(100) orthorhombic lead dioxide surface (Pnnm), 12.5 Å film by LDA -> IP 8.08 eV
KPbF2Br (Cmcm), (100) surface, 8.9 Å film by HISS -> IP 7.33 eV
(100) tetragonal GaIn₂PSb₂ surface (I-4m2), 10.9 Å film by HISS -> IP 5.09 eV
(11-20) O3-sodium cobalt oxide surface (R-3m), 4.3 Å film by HSE06 (remark: doubtful) -> IP 5.66 eV
(001) monoclinic SrP₂ surface (P2₁/c), 8.9 Å film by vdW-DF3-opt2 (remark: doubtful: the cells may differ in a second way, such as a distortion that only some of them made, so their differences needn't come from the stated change) -> IP 3.78 eV
(11-20) trigonal Zn₃S₂Se surface (P3m1), 3.9 Å film by TPSS -> IP 6.01 eV
(11-20) trigonal CoSrAsO₆ surface (P312), 9.7 Å film by HSE06 -> IP 8.08 eV
(11-20) rhombohedral TlCsO₂ surface (R-3m), 7.1 Å film by PBEsol -> IP 4.25 eV
(11-20) hexagonal AgBa₂LiP₂ surface (P-6m2), 6.7 Å film by PBEsol -> IP 2.90 eV
monoclinic Ga₅InSe₂S₄ (Cm), two-dimensional (2D) nanosheet, 1 layer by r2SCAN+D3(BJ) (remark: doubtful) -> IP 6.40 eV
(100) tetragonal Zn₂Hg₂MgSe₅ surface (I-4m2), 8.3 Å film by PBEsol -> IP 5.54 eV
AgInP2Se6 (P-31c), sheet, 2 layers by rVV10 -> IP 5.53 eV
(11-20) rhombohedral Ga₄InP₅ surface (R3m), 5.9 Å film by LDA -> IP 5.41 eV
(100) tetragonal CaCs₂Cl₂I₂ surface (I4/mmm), 8.1 Å film by PBEsol+D3(BJ) -> IP 4.82 eV
(100) tetragonal Ga₄NPAs₂ surface (I-42m), 13.3 Å film by HSE06 -> IP 4.87 eV
monoclinic CdLiI₃ (C2/m), two-dimensional (2D) nanosheet, 2 layers by r2SCAN-L -> IP 6.49 eV
rhombohedral Cu₂TeBr₆ (R-3), two-dimensional (2D) nanosheet, 1 layer by HSE06+D3 -> IP 6.77 eV
(110) orthorhombic SnSiGe₂ surface (Imm2), 3.9 Å film, hydrogen-capped by vdW-DF -> IP 5.81 eV
platinum disulfide, two-dimensional (2D) nanosheet by mBEEF -> IP 6.86 eV
monoclinic W₂S₃Te (Cm), two-dimensional (2D) nanosheet, 2 layers by HISS (remark: doubtful) -> IP 6.36 eV
(010) orthorhombic SnCdTlKTe₄ surface (I222), 4.2 Å film by PBEsol -> IP 5.29 eV
(11-20) trigonal CaMg₂PBi surface (P3m1), 6.7 Å film by AM05 -> IP 4.05 eV
(010) monoclinic BeMgSe₂ surface (Cm), 7.7 Å film by r2SCAN+D3(BJ)-ATM -> IP 6.33 eV
AcHO2 (P21), (100) surface, 17.0 Å film by PBEsol -> IP 4.51 eV